DFT results

r2SCAN+rVV10 gives a TiC(001)/P4mm-PbZr0.5Ti0.5O3(001)/TiC(001) capacitor under short-circuit boundary conditions (17 cation planes thick, ending in PbO, ordered alloy, rock-salt TiC strained to fit the film, abrupt single-domain model, planes counted from the interface that the polarization points away from) (remark: not checked against measurements; the electrode is strained by up to 7.7%) an average atoms-in-molecules (AIM) charge per cation in cation layer 13 of 1.40 e, an average atoms-in-molecules (AIM) charge per cation in cation layer 14 of 2.46 e, an average atoms-in-molecules (AIM) charge per cation in cation layer 15 of 1.40 e, an average atoms-in-molecules (AIM) charge per cation in cation layer 16 of 2.46 e and an average atoms-in-molecules (AIM) charge per cation in cation layer 17 of 0.99 e.